According to PBE, ordered Zr0.5Hf0.5O2 (P-4m2, no. 115) (+2% biaxial strain in the (001) plane, other dimensions held) has a strain energy of 14.93 meV per atom and a direction-averaged in-plane stress σip (positive for tension) of 10.49 GPa.

According to PBEsol, Cs2AgSbBr6 double perovskite (Fm-3m, no. 225) (-2% biaxial strain in the (001) plane) has a strain energy of 5.097 meV per atom and a direction-averaged in-plane stress σip (positive for tension) of -1.240 GPa.

At the CHGNet 0.3.0+D3(BJ) (machine-learned potential) level, Ga3P2As (P3m1, no. 156) (+1.6% biaxial strain in the (0001) plane) shows a strain energy of 2.903 meV per atom and a direction-averaged in-plane stress σip (positive for tension) of 1.165 GPa.

According to MACE-MPA-0 (machine-learned potential), AlInGa4As6 (Cm, no. 8) (+2.4% biaxial strain in the (001) plane) has a strain energy of 10.95 meV per atom and a direction-averaged in-plane stress σip (positive for tension) of 2.844 GPa.

At the SevenNet-l3i5 (machine-learned potential) level, Co5Pd3 (Pm) (+1% biaxial strain in the (100) plane, other dimensions held) shows a strain energy of 3.393 meV per atom and a direction-averaged in-plane stress σip (positive for tension) of 4.074 GPa.

According to MACE-MPA-0+D3(BJ) (machine-learned potential), MgCd2SnO4 (Amm2, no. 38) (-2% uniaxial strain along [010]) (remark: doubtful: it relaxed to a cell whose proportions differ from the given one's by over 8%) has a strain energy of 1.036 meV per atom and a tension-positive uniaxial stress of -1.168 GPa.

According to SevenNet-0 (machine-learned potential), LaTa3O9 (C2/m, no. 12) (-1.6% uniaxial strain along [001]) has a strain energy of 1.823 meV per atom and a tension-positive uniaxial stress of -2.478 GPa.

According to PET-OMat-S (machine-learned potential), berthierite (FeSb2S4) (Pnma, no. 62) (-2.4% uniaxial strain along [100]) has a strain energy of 1.863 meV per atom and a tension-positive uniaxial stress of -1.238 GPa.

At the LAK level, Si2C3 (I-4m2, no. 119) (-2.4% uniaxial strain along [001]) shows a strain energy of 7.995 meV per atom and a tension-positive uniaxial stress of -10.86 GPa.

At the SevenNet-l3i5 (machine-learned potential) level, HfTa2C3 (Immm, no. 71) (+2.25% biaxial strain in the (001) plane, other dimensions held) shows a strain energy of 24.26 meV per atom and a direction-averaged in-plane stress σip (positive for tension) of 14.22 GPa.

At the SevenNet-l3i5 (machine-learned potential) level, Si3CGe2 (Imm2, no. 44) (+4.5% biaxial strain in the (001) plane, other dimensions held) (remark: doubtful: it relaxed to a cell whose proportions differ from the given one's by over 8%) shows a strain energy of 38.96 meV per atom and a direction-averaged in-plane stress σip (positive for tension) of 7.072 GPa.

According to optB88-vdW, BaSrTi2O6 (P4mm, no. 99) (+3% biaxial strain in the (001) plane) has a strain energy of 20.22 meV per atom and a direction-averaged in-plane stress σip (positive for tension) of 8.254 GPa.

According to PBE, TiPtSi (Pnma, no. 62) (+2.4% biaxial strain in the (100) plane) has a strain energy of 16.44 meV per atom and a direction-averaged in-plane stress σip (positive for tension) of 7.258 GPa.

According to PBEsol, ordered Si0.25Ge0.75 (P3m1, no. 156) (+0.75% biaxial strain in the (0001) plane) has a strain energy of 1.356 meV per atom and a direction-averaged in-plane stress σip (positive for tension) of 1.341 GPa.

At the PBEsol level, SiO2 (Cc, no. 9) (-3.6% uniaxial strain along [010]) shows a strain energy of 3.337 meV per atom and a tension-positive uniaxial stress of -1.655 GPa.

According to PET-OMAD-S (machine-learned potential), ordered W0.5Mo0.5Ru3 (P-6m2, no. 187) (-1% uniaxial strain along [0001]) has a strain energy of 2.054 meV per atom and a tension-positive uniaxial stress of -4.782 GPa.

According to SevenNet-l3i5 (machine-learned potential), AuTe2I (Pmma, no. 51) (-3% biaxial strain in the (001) plane) has a strain energy of 4.851 meV per atom and a direction-averaged in-plane stress σip (positive for tension) of -0.767 GPa.

According to PET-OMat-S+D3(BJ) (machine-learned potential), 6H-SiC (+1% biaxial strain in the (0001) plane) has a strain energy of 3.761 meV per atom and a direction-averaged in-plane stress σip (positive for tension) of 5.746 GPa.

According to rev-vdW-DF2, PbBrI (P3m1) (-0.8% biaxial strain in the (0001) plane) has a strain energy of 0.469 meV per atom and a direction-averaged in-plane stress σip (positive for tension) of -0.232 GPa.

At the Tersoff (force field) level, SiGe (P3m1) (-1.5% uniaxial strain along [1-100]) shows a strain energy of 2.193 meV per atom and a tension-positive uniaxial stress of -2.187 GPa.

At the PBEsol+D3(BJ) level, Al2Se2ClBr (Pmm2, no. 25) (-1.2% biaxial strain in the (001) plane) shows a strain energy of 3.106 meV per atom and a direction-averaged in-plane stress σip (positive for tension) of -1.793 GPa.

According to PET-OMat-S (machine-learned potential), Ca2CdGe (Fmmm, no. 69) (+1% uniaxial strain along [001]) has a strain energy of 0.384 meV per atom and a tension-positive uniaxial stress of 0.432 GPa.

At the MACE-MPA-0+D3(BJ) (machine-learned potential) level, Pd3Nb2Se8 (Pbam, no. 55) (-1.2% biaxial strain in the (010) plane) shows a strain energy of 1.719 meV per atom and a direction-averaged in-plane stress σip (positive for tension) of -1.073 GPa.

At the SevenNet-l3i5 (machine-learned potential) level, ordered CdTe0.75Se0.25 (P-43m, no. 215) (+0.5% biaxial strain in the (111) plane) shows a strain energy of 0.346 meV per atom and a direction-averaged in-plane stress σip (positive for tension) of 0.318 GPa.

According to PET-OMat-S (machine-learned potential), Sc5Al2N7 (R-3m, no. 166) (+1% biaxial strain in the (0001) plane) has a strain energy of 3.171 meV per atom and a direction-averaged in-plane stress σip (positive for tension) of 4.708 GPa.

At the PET-OMat-S (machine-learned potential) level, EuAg5 (P6/mmm, no. 191) (+0.5% biaxial strain in the (0001) plane) shows a strain energy of 0.309 meV per atom and a direction-averaged in-plane stress σip (positive for tension) of 0.448 GPa.

According to PBE, LiAgClBr (P4/mmm, no. 123) (+2.4% biaxial strain in the (100) plane, other dimensions held) has a strain energy of 4.952 meV per atom and a direction-averaged in-plane stress σip (positive for tension) of 1.682 GPa.

At the MACE-MPA-0 (machine-learned potential) level, LiAlH4 (P-43m, no. 215) (+1.5% biaxial strain in the (110) plane) shows a strain energy of 0.473 meV per atom and a direction-averaged in-plane stress σip (positive for tension) of 0.458 GPa.

According to PBE, Ta2O5 (Pmmn, no. 59) (+2.25% biaxial strain in the (001) plane, other dimensions held) (remark: doubtful: it includes the strain energy of another functional's geometry) has a strain energy of -15.54 meV per atom.

At the PET-OMat-S (machine-learned potential) level, stannite Cu2MnSnS4 (+1.5% biaxial strain in the (100) plane) shows a strain energy of 1.780 meV per atom and a direction-averaged in-plane stress σip (positive for tension) of 0.922 GPa.

According to PET-OMat-S+D3(BJ) (machine-learned potential), ordered Zn0.25Cd0.75O (P-43m, no. 215) (-0.5% biaxial strain in the (001) plane) has a strain energy of 0.148 meV per atom and a direction-averaged in-plane stress σip (positive for tension) of -0.313 GPa.

According to LDA, Hg6S2Se3Te (P3m1, no. 156) (-2% biaxial strain in the (0001) plane) has a strain energy of 6.084 meV per atom and a direction-averaged in-plane stress σip (positive for tension) of -1.777 GPa.